formula  symmetry  system  functional  remark  result
Si  Fd-3m  tensile axis ∥ [111], all other σ_ij = 0  PBEsol  the same calculation in r2SCAN missed its lab check  theoretical tensile strength, taken at the first true-stress peak 20.3 GPa
substitutionally Cd-doped Σ5 (210)[001] symmetric tilt GB in fcc Al  -  GB coverage: 1 Cd/(0.18 nm²), loading: tension along the GB normal, T: 0 K, lateral lattice: fixed, bicrystal: 32 sites, min. width: 4.0 Å, GB spacing: 15 Å  PBEsol  not checked against measurements; usually a few % past an instability  ideal tensile strength σ_max (peak normal stress) 8.7 GPa
AlN  P63mc  periodically ordered alloy containing 1 Ga_Al per 4 Al lattice sites, B4 parent lattice, cell formula Al3GaN4, cell symmetry P3m1, total charge 0, complete (0001) planes of Ga, [0001] tensile test under uniaxial stress conditions  r2SCAN  not checked against measurements; earlier instabilities weren't tested  theoretical tensile strength, taken at the first true-stress peak 40.4 GPa; engineering strain at the peak of the tensile stress–strain curve 15 %; relative change in ideal tensile strength (ITS) compared with the undoped material -5.5 %
GaN  P63mc  periodically ordered alloy containing 1 Al_Ga per 2 Ga lattice sites, B4 parent lattice, cell formula GaAlN2, cell symmetry P3m1, total charge 0, complete (0001) planes of Al, [0001] tensile test under uniaxial stress conditions  PBEsol  not checked against measurements; earlier instabilities weren't tested  theoretical tensile strength, taken at the first true-stress peak 37.1 GPa; engineering strain at the peak of the tensile stress–strain curve 15 %; relative change in ideal tensile strength (ITS) compared with the undoped material 10.4 %
Ni substituting for W at the Σ7 (321)[-111] symmetric tilt grain boundary in bcc W  -  one Ni atom per 0.38 nm² of boundary, pulled along its normal at 0 K with the lateral lattice held, 60-site bicrystal 5.5 Å across at its narrowest with boundaries 13 Å apart  r2SCAN  not checked against measurements; usually a few % past an instability  ideal tensile strength σ_max (peak normal stress) 32.6 GPa
GaAs  F-43m  periodically ordered alloy containing 1 S_As per 8 As lattice sites, charge-neutral Ga8As7S cell with F-43m symmetry, under [111] uniaxial tensile stress, remaining stresses zero  r2SCAN  not checked against measurements; earlier instabilities weren't tested  theoretical tensile strength, taken at the first true-stress peak 9.44 GPa; engineering strain at the peak of the tensile stress–strain curve 11.9 %; relative change in ideal tensile strength (ITS) compared with the undoped material -28.2 %